Computed values

Compound & Symmetry & Functional & Result \\
\hline
rhombohedral InSbF6 & R-3 & r²SCAN+rVV10 & max. AOFM for longitudinal acoustic waves 39.79 10⁻¹⁵ s³/kg; maximum Brillouin figure of merit n⁷p²/(ρv) 437.2 10⁻⁹ m² s/kg; orientation-averaged dn/dp 31.77 10⁻³ per GPa; highest photoelastic stress coefficient 19.1 per TPa \\
orthorhombic cesium sulfide (Cs2S5) & P212121 & r²SCAN+rVV10 & max. AOFM for longitudinal acoustic waves 124.82 10⁻¹⁵ s³/kg; maximum Brillouin figure of merit n⁷p²/(ρv) 1150.1 10⁻⁹ m² s/kg; orientation-averaged dn/dp 75.49 10⁻³ per GPa \\
monoclinic lanthanum niobium vanadium oxide (La8Nb7VO32) & P2 & r²SCAN+rVV10 & max. AOFM for longitudinal acoustic waves 6.70 10⁻¹⁵ s³/kg; maximum Brillouin figure of merit n⁷p²/(ρv) 237.3 10⁻⁹ m² s/kg; orientation-averaged dn/dp 7.15 10⁻³ per GPa; highest photoelastic stress coefficient 13.74 per TPa \\
tetragonal copper magnesium gallium selenide (CuMg2GaSe4) & I-42m & r²SCAN+rVV10 & max. AOFM for longitudinal acoustic waves 7.50 10⁻¹⁵ s³/kg; maximum Brillouin figure of merit n⁷p²/(ρv) 46.0 10⁻⁹ m² s/kg; orientation-averaged dn/dp -3.72 10⁻³ per GPa; highest photoelastic stress coefficient 23.32 per TPa \\
cubic spinel Zn2GeO4 & - & r2SCAN & max. AOFM for longitudinal acoustic waves 1.75 10⁻¹⁵ s³/kg; maximum Brillouin figure of merit n⁷p²/(ρv) 36.9 10⁻⁹ m² s/kg; orientation-averaged dn/dp -2.58 10⁻³ per GPa; highest photoelastic stress coefficient 4.13 per TPa \\
wittichenite BiCu3S3 & - & r²SCAN+rVV10 & max. AOFM for longitudinal acoustic waves 1417.44 10⁻¹⁵ s³/kg; maximum Brillouin figure of merit n⁷p²/(ρv) 15276.4 10⁻⁹ m² s/kg; orientation-averaged dn/dp 84.76 10⁻³ per GPa; highest photoelastic stress coefficient 142.3 per TPa \\
hexagonal DyAlCO & P63mc & r²SCAN+rVV10 & max. AOFM for longitudinal acoustic waves 0.46 10⁻¹⁵ s³/kg; maximum Brillouin figure of merit n⁷p²/(ρv) 74.0 10⁻⁹ m² s/kg; orientation-averaged dn/dp -0.24 10⁻³ per GPa; highest photoelastic stress coefficient 3.26 per TPa \\
hexagonal indium tantalum oxide (InTa7O19) & P-6c2 & r²SCAN+rVV10 & max. AOFM for longitudinal acoustic waves 3.56 10⁻¹⁵ s³/kg; maximum Brillouin figure of merit n⁷p²/(ρv) 301 10⁻⁹ m² s/kg; orientation-averaged dn/dp -1.38 10⁻³ per GPa; highest photoelastic stress coefficient 23.48 per TPa \\
monoclinic AgAsO4 & C2/c & r²SCAN+rVV10 & max. AOFM for longitudinal acoustic waves 45.70 10⁻¹⁵ s³/kg; maximum Brillouin figure of merit n⁷p²/(ρv) 907 10⁻⁹ m² s/kg; orientation-averaged dn/dp 19.11 10⁻³ per GPa; highest photoelastic stress coefficient 133.97 per TPa \\
chalcopyrite ZnGeP2 & - & r²SCAN+rVV10 & max. AOFM for longitudinal acoustic waves 29.08 10⁻¹⁵ s³/kg; maximum Brillouin figure of merit n⁷p²/(ρv) 94.1 10⁻⁹ m² s/kg; orientation-averaged dn/dp -8.90 10⁻³ per GPa; highest photoelastic stress coefficient 24.5 per TPa \\
cubic Ag2SO4 & Fd-3m & r2SCAN & max. AOFM for longitudinal acoustic waves 1.58 10⁻¹⁵ s³/kg; maximum Brillouin figure of merit n⁷p²/(ρv) 20.3 10⁻⁹ m² s/kg; orientation-averaged dn/dp 2.65 10⁻³ per GPa; highest photoelastic stress coefficient 16.56 per TPa \\
tetragonal strontium titanium nitride (SrTiN2) & P4/nmm & r²SCAN+rVV10 & max. AOFM for longitudinal acoustic waves 4.35 10⁻¹⁵ s³/kg; maximum Brillouin figure of merit n⁷p²/(ρv) 465 10⁻⁹ m² s/kg; orientation-averaged dn/dp 3.47 10⁻³ per GPa; highest photoelastic stress coefficient 33.8 per TPa \\
orthorhombic Cd4TeSe3 & Pmm2 & r²SCAN+rVV10 & max. AOFM for longitudinal acoustic waves 13.10 10⁻¹⁵ s³/kg; maximum Brillouin figure of merit n⁷p²/(ρv) 34.8 10⁻⁹ m² s/kg; orientation-averaged dn/dp -7.36 10⁻³ per GPa; highest photoelastic stress coefficient 34.55 per TPa \\
hexagonal cesium samarium telluride (CsSmTe2) & P63/mmc & r²SCAN+rVV10 & max. AOFM for longitudinal acoustic waves 38.09 10⁻¹⁵ s³/kg; maximum Brillouin figure of merit n⁷p²/(ρv) 756 10⁻⁹ m² s/kg; orientation-averaged dn/dp 32.12 10⁻³ per GPa; highest photoelastic stress coefficient 5.98 per TPa \\
tetragonal BaO2 & - & r²SCAN+rVV10 & max. AOFM for longitudinal acoustic waves 12.10 10⁻¹⁵ s³/kg; maximum Brillouin figure of merit n⁷p²/(ρv) 165.4 10⁻⁹ m² s/kg; orientation-averaged dn/dp 4.56 10⁻³ per GPa; highest photoelastic stress coefficient 11.19 per TPa \\
SrHfN2 & P4/nmm & r²SCAN+rVV10 & max. AOFM for longitudinal acoustic waves 5.00 10⁻¹⁵ s³/kg; maximum Brillouin figure of merit n⁷p²/(ρv) 66.3 10⁻⁹ m² s/kg; orientation-averaged dn/dp 2.49 10⁻³ per GPa; highest photoelastic stress coefficient 36.6 per TPa \\
monoclinic BiZnO2Cl & P21/m & r²SCAN+rVV10 & max. AOFM for longitudinal acoustic waves 66.54 10⁻¹⁵ s³/kg; maximum Brillouin figure of merit n⁷p²/(ρv) 611 10⁻⁹ m² s/kg; orientation-averaged dn/dp 41.27 10⁻³ per GPa; highest photoelastic stress coefficient 43.63 per TPa \\
triclinic bismuth vanadium oxide (Bi3VO7) & P-1 & r²SCAN+rVV10 & max. AOFM for longitudinal acoustic waves 78.40 10⁻¹⁵ s³/kg; maximum Brillouin figure of merit n⁷p²/(ρv) 965.8 10⁻⁹ m² s/kg; orientation-averaged dn/dp 26.99 10⁻³ per GPa; highest photoelastic stress coefficient 21.45 per TPa \\
tetragonal bismuth oxide (Bi2O3) & P-421c & r²SCAN+rVV10 & max. AOFM for longitudinal acoustic waves 38.82 10⁻¹⁵ s³/kg; maximum Brillouin figure of merit n⁷p²/(ρv) 860.1 10⁻⁹ m² s/kg; orientation-averaged dn/dp 31.20 10⁻³ per GPa; highest photoelastic stress coefficient 9.10 per TPa \\
orthorhombic calcium aluminum arsenide (Ca3AlAs3) & Pnma & r2SCAN & max. AOFM for longitudinal acoustic waves 11.00 10⁻¹⁵ s³/kg; maximum Brillouin figure of merit n⁷p²/(ρv) 408.1 10⁻⁹ m² s/kg; orientation-averaged dn/dp 7.79 10⁻³ per GPa; highest photoelastic stress coefficient 16.02 per TPa \\
monoclinic gallium aluminum nitride (GaAl2N3) & Cm & r²SCAN+rVV10 & max. AOFM for longitudinal acoustic waves 0.91 10⁻¹⁵ s³/kg; maximum Brillouin figure of merit n⁷p²/(ρv) 34.7 10⁻⁹ m² s/kg; orientation-averaged dn/dp -2.46 10⁻³ per GPa; highest photoelastic stress coefficient 2.52 per TPa \\
wurtsalt ZnZrN2 & - & r²SCAN+rVV10 & max. AOFM for longitudinal acoustic waves 2.65 10⁻¹⁵ s³/kg; maximum Brillouin figure of merit n⁷p²/(ρv) 116 10⁻⁹ m² s/kg; orientation-averaged dn/dp -1.50 10⁻³ per GPa; highest photoelastic stress coefficient 9.51 per TPa \\
Ba2Bi2O5 & P21/c & r²SCAN+rVV10 & max. AOFM for longitudinal acoustic waves 26.04 10⁻¹⁵ s³/kg; maximum Brillouin figure of merit n⁷p²/(ρv) 530.6 10⁻⁹ m² s/kg; orientation-averaged dn/dp 14.88 10⁻³ per GPa; highest photoelastic stress coefficient 15.5 per TPa \\
rhombohedral gallium aluminum antimonide (GaAlSb2) & R3m & r²SCAN+rVV10 & max. AOFM for longitudinal acoustic waves 104.62 10⁻¹⁵ s³/kg; maximum Brillouin figure of merit n⁷p²/(ρv) 2389 10⁻⁹ m² s/kg; orientation-averaged dn/dp -35.98 10⁻³ per GPa; highest photoelastic stress coefficient 27.05 per TPa \\
PbFCl-type LaSF & - & r²SCAN+rVV10 & max. AOFM for longitudinal acoustic waves 6.54 10⁻¹⁵ s³/kg; maximum Brillouin figure of merit n⁷p²/(ρv) 198.9 10⁻⁹ m² s/kg; orientation-averaged dn/dp 3.75 10⁻³ per GPa; highest photoelastic stress coefficient 12.3 per TPa \\
tetragonal NaTaO3 & P4/mbm & r²SCAN+rVV10 & max. AOFM for longitudinal acoustic waves 0.72 10⁻¹⁵ s³/kg; maximum Brillouin figure of merit n⁷p²/(ρv) 56.4 10⁻⁹ m² s/kg; orientation-averaged dn/dp -0.42 10⁻³ per GPa; highest photoelastic stress coefficient 6.22 per TPa \\
tetragonal magnesium mercury zinc sulfide (MgHgZn2S4) & I-42m & r²SCAN+rVV10 & max. AOFM for longitudinal acoustic waves 4.28 10⁻¹⁵ s³/kg; maximum Brillouin figure of merit n⁷p²/(ρv) 81.5 10⁻⁹ m² s/kg; orientation-averaged dn/dp -0.71 10⁻³ per GPa; highest photoelastic stress coefficient 24.7 per TPa \\
monoclinic silver cadmium indium sulfide (AgCdInS3) & Cm & r²SCAN+rVV10 & max. AOFM for longitudinal acoustic waves 22.69 10⁻¹⁵ s³/kg; maximum Brillouin figure of merit n⁷p²/(ρv) 425 10⁻⁹ m² s/kg; orientation-averaged dn/dp -1.34 10⁻³ per GPa; highest photoelastic stress coefficient 55.83 per TPa \\
orthorhombic strontium niobium oxide (SrNb2O4) & Pbcm & r²SCAN+rVV10 & max. AOFM for longitudinal acoustic waves 7.78 10⁻¹⁵ s³/kg; maximum Brillouin figure of merit n⁷p²/(ρv) 128.1 10⁻⁹ m² s/kg; orientation-averaged dn/dp -3.08 10⁻³ per GPa; highest photoelastic stress coefficient 11.3 per TPa \\
layered perovskite Sr2TiO4 & - & r²SCAN+rVV10 & max. AOFM for longitudinal acoustic waves 0.80 10⁻¹⁵ s³/kg; maximum Brillouin figure of merit n⁷p²/(ρv) 51.5 10⁻⁹ m² s/kg; orientation-averaged dn/dp 0.72 10⁻³ per GPa; highest photoelastic stress coefficient 3.97 per TPa \\
monoclinic lead copper oxide (PbCu2O2) & C2/c & r²SCAN+rVV10 & max. AOFM for longitudinal acoustic waves 132.40 10⁻¹⁵ s³/kg; maximum Brillouin figure of merit n⁷p²/(ρv) 1710.6 10⁻⁹ m² s/kg; orientation-averaged dn/dp 32.01 10⁻³ per GPa; highest photoelastic stress coefficient 44.56 per TPa \\
tetragonal RaTe3O8 & P42/m & r²SCAN+rVV10 & max. AOFM for longitudinal acoustic waves 10.60 10⁻¹⁵ s³/kg; maximum Brillouin figure of merit n⁷p²/(ρv) 100.2 10⁻⁹ m² s/kg; orientation-averaged dn/dp 1.85 10⁻³ per GPa; highest photoelastic stress coefficient 9.58 per TPa \\